First-principles data

We ran HSE06 (relaxed in HSE06) on the O-site N dopant in amorphous InGaZnO (In/Ga/Zn = 4/2/3) (mean over sites) (remark: a learned potential made the glass; not checked against measurements, and a related check on crystals missed) and found that its effective correlation energy U is 0.01 eV.
When C on Si's site near the interface of nitrided SiO2 on 4H-SiC(11-20) (0.9 Å into the 4H-SiC from interface 2, at a site bonded to 1 C + 2 N + 1 O) is calculated with HSE06 hybrid DFT (remark: one site in one model; this method missed its lab check), the effective correlation energy U (charge 0) is 3.63 eV and the effective correlation energy U (charge -1) is 0.20 eV.